Computed values

Calculations on cubic bismuth aluminum oxide (Bi3AlO) (space group Pm-3m, #221) with DFT (r2SCAN) yield an atomic volume of 24.1 Å3/atom.